Computed values

orthorhombic Rh-Pb compound Rh<sub>4</sub>Pb<sub>5</sub> in Fmmm, r2SCAN structure, axes a < b < c
functional: LAK
ballistic conductance per unit area across the (111) plane: 0.248 ×10¹⁵ S/m²

hexagonal Y-Rh-In compound YRhIn in P-62m, r2SCAN structure
functional: r2SCAN + spin-orbit coupling
ballistic conductance per unit area across the (0001) plane: 0.475 ×10¹⁵ S/m²
ballistic conductance per unit area across the (10-10) plane: 0.299 ×10¹⁵ S/m²
ballistic conductance per unit area across the (11-20) plane: 0.303 ×10¹⁵ S/m²
ballistic conductance per unit area across the (10-11) plane: 0.470 ×10¹⁵ S/m²